DFT results

Task: estimate the r²SCAN result for monoclinic Ba₂Al₂Se₅ (C2/c).
Answer: enthalpy of formation -1.70 eV/atom

Q: What does r²SCAN give for Hf4Mn3Co2Ga3 (C2/m)?
A: The mass density is 10.74 g/cc, the energy relative to the most stable decomposition products is 88 meV atom⁻¹, the cohesive energy is 4.77 eV/atom and the DOS at the Fermi level is 0.52 per eV per atom.

Task: estimate the r2SCAN+rVV10 result for orthorhombic FeBSe₃ (Pmma) (nonmagnetic calculation).
Answer: enthalpy of formation -0.02 eV/atom

Q: What does r2SCAN+rVV10 give for cubic LiAt (Fm3̄m)?
A: The mean atomic volume is 29.4 Å³/atom.

Task: estimate the GGA-PBEsol result for ScZrFe3Ru (R3m).
Answer: largest local moment 1.73 μB, μ0M 0.64 T, magnitude of the spin polarisation P at the Fermi energy 10 % and energy of the lowest non-ferromagnetic order relative to the ferromagnetic state 8 meV per magnetic atom

Q: What does r2SCAN+rVV10 give for tetragonal YBi₂SbTe₆ (P4/mmm)?
A: The net magnetic moment μ is 0.00 Bohr magnetons per atom.

Task: estimate the r²SCAN result for tetragonal Ti₆IrCu (I4/mmm).
Answer: mass density 7.10 g/cc, energy relative to the most stable decomposition products 74 meV atom⁻¹, cohesive energy 5.17 eV/atom and DOS at the Fermi level 0.86 per eV per atom

Task: estimate the r2SCAN+U result for Co4Fe8V3O18(PO4)3 (C2).
Answer: G-modulus 54 GPa and elastic modulus (E) 143 GPa

Q: What does r²SCAN give for tetragonal YTaN (P4/nmm)?
A: The enthalpy of formation is -1.29 eV/atom.

Q: What does r2SCAN+rVV10 give for hexagonal AlGeSe (P6₃mc)?
A: The mass density is 4.10 g/cc, the energy relative to the most stable decomposition products is 11 meV atom⁻¹ and the cohesive energy is 4.08 eV/atom.

In experiments on CuO (monoclinic, C2/c), the formation enthalpy is -157.3 kJ/mol.
Q: What does r2SCAN+U give for orthorhombic CuO (Cccm)?
A: The enthalpy of formation is -0.73 eV/atom.

Task: estimate the DD-r2SCANH result for monoclinic MgAl₂O₄ (C2/m).
Answer: calculated Eg 6.81 eV

Q: What does r²SCAN give for orthorhombic Mg₃ZrO₅ (Pca2₁)?
A: The enthalpy of formation is -3.18 eV/atom.

Q: What does r2SCAN+U give for perovskite CaFeO₃ (Pnma)?
A: The mass density is 4.46 g/cc, the energy relative to the most stable decomposition products is -18 meV atom⁻¹ and the DOS at the Fermi level is 0.06 per eV per atom.

Task: estimate the r²SCAN result for Ba3ScInN4 (Pnna).
Answer: mean atomic volume 20.3 Å³/atom

Task: estimate the r²SCAN result for tetragonal Ba₄Bi₂Te (I4̄2d).
Answer: clamped-ion permittivity ε∞ computed with the r2SCAN functional 8.87

Task: estimate the r2SCAN+rVV10 result for hexagonal BaAgSb (P6̄2m).
Answer: bulk elastic modulus 44 GPa

Task: estimate the PBEsol+DMFT at 600 K with a fixed double counting, paramagnetic result for monoclinic Sc₃VFe₅ (C2/c) (double counting: fixed, bands: pbesol, kelvin: 600).
Answer: PM-state E_gap (DMFT) 0.0 eV, DMFT mass enhancement 2.10, Sommerfeld parameter γ per f.u. in dynamical mean-field theory (DMFT) 91.6 mJ/(mol K²), largest PM-state long-lived site magnetic moment along one axis calculated with DMFT 1.02 μB and maximum root-mean-square z component of the instantaneous local moment in DMFT 2.06 μB

Q: What does r²SCAN give for Ba2AlAtO6 (Fm-3m)?
A: The mean atomic volume is 13.9 Å³/atom.

Q: What does r2SCAN+U+rVV10 give for triclinic Ti₂O₃(NO₃)₂ (P1̄)?
A: The mean atomic volume is 12.9 Å³/atom.

Q: What does PBEsol+DMFT at 600 K with a fixed double counting give for orthorhombic Ti₃VC₄ (Cmmm)?
A: The magnetic-ion PDOS normalized to the total DOS at the poorer DMFT gap edge (0 when the gap is absent or determined by a wide band) is 0.00 %.

Task: estimate the r²SCAN result for Sc(AsF6)F2 (P212121).
Answer: mean atomic volume 14.6 Å³/atom

Task: estimate the r²SCAN result for orthorhombic CuSi₂P₃ (Imm2) (nonmagnetic calculation).
Answer: G-modulus 63.9 GPa and elastic modulus (E) 160 GPa

Q: What does r2SCAN+U give for Na2FeAlMo2O10 (P3m1)?
A: The G-modulus is 32 GPa and the elastic modulus (E) is 85 GPa.

Q: What does r²SCAN give for monoclinic HB₃O₅ (P2₁)?
A: The mean atomic volume is 7.0 Å³/atom.

Task: estimate the r²SCAN result for orthorhombic Pa₂GaAs (Cmcm).
Answer: mass density 10.64 g/cc, energy relative to the most stable decomposition products 98 meV atom⁻¹, cohesive energy 5.28 eV/atom and DOS at the Fermi level 1.07 per eV per atom

Task: estimate the r²SCAN result for tetragonal Sr₅P₂O₂ (P4₂/mbc).
Answer: net magnetic moment μ 0.00 Bohr magnetons per atom

Q: What does r2SCAN+U give for Mo2O5 (P-1)?
A: The largest local moment is 1.50 μB, the μ0M is 0.00 T and the energy of the lowest non-ferromagnetic order relative to the ferromagnetic state is -5.3 meV per magnetic atom.

Q: What does r²SCAN give for trigonal ScNbO₃ (P3̄m1)?
A: The enthalpy of formation is -3.02 eV/atom.

Q: What does PBEsol+DMFT at 600 K with a fixed double counting, paramagnetic give for tetragonal V₄PtGa₃ (P4̄m2) (double counting: fixed, bands: pbesol, kelvin: 600)?
A: The PM-state E_gap (DMFT) is 0.0 eV, the DMFT mass enhancement is 1.38, the Sommerfeld parameter γ per f.u. in dynamical mean-field theory (DMFT) is 26.7 mJ/(mol K²), the largest PM-state long-lived site magnetic moment along one axis calculated with DMFT is 0.34 μB and the maximum root-mean-square z component of the instantaneous local moment in DMFT is 1.91 μB.

Q: What does a fit to the RPA's screening (on r2SCAN's bands) give for monoclinic CdGaTe₂I (Cm)?
A: The range-separation parameter of the model dielectric function is 1.14 Å⁻¹.

Q: What does r²SCAN give for ZnScO2 (P-4m2)?
A: The enthalpy of formation is -2.69 eV/atom.